DFT results

Ag2MgSnS4 (space group P-42m, #111) by HSE → theoretical band gap 1.60 eV